Calculated properties

Formula; System; Theory; Remark; net growth per cycle (GPC) of Mo at 100 °C [atoms/nm²]
thermal ALD of Mo on Mo(111) using Mo(C6H6)2 and N2H4; doses: 10 Pa for 2 s then 100 Pa for 10 s, with 5 s purges; a mean-field microkinetic model on optB88-vdW//rev-vdW-DF2 (worse than guessing on published processes); "this model missed its lab check; the model has no sink for the precursor's carbon, so any that stays limits growth; saturation is unsure, as dense layers rebuild the surface; no growth of Mo, with solid MoN favoured; that may be false, as this functional puts deposition too far uphill"; 0.00